First-principles data

Lu4SiGe3O14 (R-3m) was studied in DFT (LDA) (remark: doubtful: it includes the strain energy of another functional's geometry), where its energy of formation equals -3.10 eV per atom.

Within PET-OMAD-S (machine-learned potential), MgZnAl (Cmcm) is found to have an energy of formation of -0.03 eV per atom.

Within DFT-HSE06, Ru$_{2}$Ti (Fd$\bar{3}$m) is found to have a density of states within about 0.2 eV of the Fermi level of 0.932 states/eV per atom, a shear modulus (Hill average) of 57.11 GPa, a Young's modulus (Hill average) of 159.6 GPa, an elastic constant C11 of 318.0 GPa, an elastic constant C12 of 229.3 GPa and an elastic constant C44 of 67.64 GPa.

AgGa$_{7}$ (Fm$\bar{3}$m) was studied in DFT-r2SCAN (remark: without LO-TO splitting), where its top optical phonon equals 157 cm⁻¹.

Within DFT-PBEsol, AgAuSn$_{8}$ (C222) (+1% biaxial strain in the (100) plane) is found to have a lowest optical phonon at the zone centre (negative if imaginary) of 25.78 cm⁻¹.

C$_{2}$HfN$_{2}$Zr$_{3}$ (Pmmm) was studied in DFT-PBEsol, where its elastic Debye temperature equals 669.6 K.

Ga$_{2}$NiRh$_{3}$ (P$\bar{3}$m1) (+1.5% shear strain between [0001] and [11-20]) was studied in rVV10, where its density of states within about 0.2 eV of the Fermi level equals 0.832 states/eV per atom, its spin polarisation near the Fermi level equals -40.86 % and its largest spin moment on one atom equals 0.665 μB.

CrRu3 (Pm-3m) was studied in RPA@PBEsol (remark: doubtful: it includes the strain energy of another functional's geometry), where its energy of formation equals 0.08 eV per atom.

BiKTe$_{2}$ (R3m) (at 3 GPa) was studied in rev-vdW-DF2, where its volume equals 33.9 Å³ per atom.

Within DFT-r2SCAN, RbCuSe (P63/mmc) is found to have a volume of 26.1 Å³ per atom.

Within DFT-r2SCAN, In4AlPAs4 (R3m) (-3% uniaxial strain along [11-20]) is found to have an energy relative to the unstrained cell of 6.870 meV/atom and a uniaxial stress, positive in tension of -2.772 GPa.

Within HSE06+D3(BJ), S$_{3}$SeTi$_{2}$ (C2/m) (on the lattice of Zr2S3Se) is found to have a calculated smallest direct gap of 0.934 eV.

Within DFT-PBEsol, CuSe$_{2}$W (P6$_{3}$mc) (remark: without LO-TO splitting) is found to have a top optical phonon of 279 cm⁻¹.

Sb$_{4}$SnTe$_{7}$ (P$\bar{3}$m1) was studied in r2SCAN+rVV10 (remark: doubtful: the gap is so narrow that the bands may be inverted), where its mean electron mass equals 0.14 electron masses.

Within AM05, silver hexafluorotitanate (Ag$_{2}$TiF$_{6}$) (P$\bar{3}$1m) is found to have an energy of formation of -2.38 eV per atom.

TiPtPd2 (P4/mmm) was studied in MACE-MPA-0 (machine-learned potential) (remark: without LO-TO splitting), where its top optical phonon equals 212 cm⁻¹.

Within SCAN, Hg4Se3S (Amm2) (at 4 GPa) is found to have a calculated band gap of 0.00 eV.

AgTi$_{2}$ (I4/mmm) was studied in HISS (remark: without LO-TO splitting), where its top optical phonon equals 313 cm⁻¹.

BRu$_{3}$Zr (Pm$\bar{3}$m) was studied in rev-vdW-DF2 (remark: without LO-TO splitting), where its top optical phonon equals 637 cm⁻¹.

Within TASK, Cs3TaO2S2 (Imm2) (at 2 GPa) is found to have a calculated smallest direct gap of 5.015 eV.

Ge$_{4}$SSe$_{4}$Sn (R3m) (+2.25% uniaxial strain along [1-100], other dimensions held) was studied in DFT-PBEsol, where its calculated band gap equals 0.34 eV.

La$_{2}$OS$_{2}$ (P4/nmm) was studied in DFT (LDA) (remark: without LO-TO splitting), where its top optical phonon equals 486 cm⁻¹.

Mg$_{3}$Se$_{4}$Zn (Cm) was studied in DFT-PBEsol, where its hole mass (harmonic mean over directions) equals 0.435 m_e, its shear modulus (Hill average) equals 16.57 GPa, its Young's modulus (Hill average) equals 44.83 GPa, its highest zone-centre vibration of the computed cell equals 317.2 cm⁻¹, its Poisson's ratio (Hill average) equals 0.353 and its longitudinal speed of sound in a polycrystal equals 4.416 km/s.

Within DFT-PBEsol, Al$_{4}$RuY$_{5}$ (P4/mmm) is found to have a lowest optical phonon at the zone centre (negative if imaginary) of 60.96 cm⁻¹, a resistivity from phonons at 300 K (in the basal plane) of 27.55 μΩ cm, a resistivity from phonons at 300 K (along c) of 40.93 μΩ cm, an electron-phonon coupling constant λ of 0.220 and an electrons' mean free path at 300 K of 9.947 nm.